First-principles data

| Crystal | Symmetry | Method | E_f [eV per atom] |
|---|---|---|---|
| Rh₂CuAl₅ | Pm | DFT-PBE | -0.5 |